formula & case & theory & remark & Hirshfeld moment of K [μB] & net spin moment [μB] \\
\hline
one K atom on free-standing graphene with a Stone-Wales defect & where it lands & r2SCAN+rVV10 & the spin state depends on the k-mesh & 0.00 & 0 \\